Computed values

We ran PBEsol on rhombohedral Fe-Co-Al compound Fe₃Co₂Al₃ [R3m] and found that its formation energy is -0.4 eV/atom.
When tetragonal lead zirconium tin oxide Pb₂ZrSnO₆ [P4/mmm] is calculated with HSE06, the formation energy is -2.0 eV/atom.
We ran r2SCAN on tetragonal scandium gallium nitride Sc₅GaN₆ [P4/mmm] and found that its formation energy is -1.9 eV/atom.
We ran HSE06 on Li2SnP2 [P-3m1] (remark: doubtful: it includes the strain energy of another functional's geometry) and found that its formation energy is -0.3 eV/atom.
We ran HSE06 on monoclinic BaO₈P₂Si [C2/m] and found that its formation energy is -2.8 eV/atom.
When Ni2AgCu4 [Imm2] is calculated with r2SCAN, the formation energy is 0.1 eV/atom.
When TaCo3 [Pmmn] is calculated with r²SCAN+rVV10, the formation energy is -0.1 eV/atom.
When trigonal S₇TeW₃Zr [P3m1] is calculated with SOGGA (remark: doubtful: it includes the strain energy of another functional's geometry), the formation energy is -0.8 eV/atom.